First-principles data

Compound & System & Method & Remark & Sample-to-sample σ of the lowest-site formation energy plus long-range migration barrier, q = +1 [eV] \\
\hline
interstitial hydrogen in amorphous indium gallium zinc oxide (In:Ga:Zn = 2:2:1) & EF at the CBM, referenced to ½H2 & r2SCAN & a learned potential made the glass; the activation energy is too high, to judge by measurements & 0.11 \\
interstitial H in amorphous In-Zn oxide (In:Zn = 5:1) & Fermi level at the conduction band minimum, against ½H2 & HISS & a learned potential made the glass; the activation energy is too high, to judge by measurements; some of HISS's saddles weren't converged & 0.10 \\
H interstitial in amorphous In2O3 & EF at the CBM, referenced to ½H2 & r2SCAN & a learned potential made the glass; the activation energy is too high, to judge by measurements & 0.08 \\
interstitial hydrogen in amorphous indium gallium magnesium oxide (In:Ga:Mg = 1:1:1) & EF at the CBM, referenced to ½H2 & DD-PBE0 & a learned potential made the glass; the activation energy is too high, to judge by measurements on In-Ga-Zn oxides & 0.10 \\